Simulation summary

Task: estimate the r2SCAN meta-GGA result for Pd6CuZn3 (P21/m).
Answer: V/N 14.0 Å^3/atom

Task: estimate the r2SCAN meta-GGA result for Ca2Pd6B (Fm-3m).
Answer: V/N 15.9 Å^3/atom

Q: What does r2SCAN+rVV10 give for Ag2HgSeBr2 (Cmc21)?
A: The V/N is 26.5 Å^3/atom.

Task: estimate the r2SCAN meta-GGA result for La3Ga (P63/mmc).
Answer: V/N 30.0 Å^3/atom

Task: estimate the r2SCAN meta-GGA result for La2In3Si (Pmm2).
Answer: V/N 27.5 Å^3/atom

Task: estimate the r2SCAN meta-GGA result for Tl4PaNp3O12 (C2/m).
Answer: V/N 16.3 Å^3/atom

Task: estimate the r2SCAN+rVV10 result for La6As2Te3S (C2/m).
Answer: V/N 30.8 Å^3/atom

Task: estimate the r2SCAN meta-GGA result for YCu3Ga2 (P63/mmc).
Answer: V/N 16.0 Å^3/atom

Task: estimate the r2SCAN+U+rVV10 result for KCuFe2Cl8 (P-3).
Answer: V/N 24.2 Å^3/atom

Q: What does r2SCAN meta-GGA give for Cu6ZrWS8 (F-43m)?
A: The V/N is 20.8 Å^3/atom.

Task: estimate the r2SCAN meta-GGA result for Mg4ZnIn7 (P-3m1).
Answer: V/N 23.2 Å^3/atom

Task: estimate the r2SCAN+rVV10 result for RbTiCl5 (Imm2).
Answer: V/N 34.7 Å^3/atom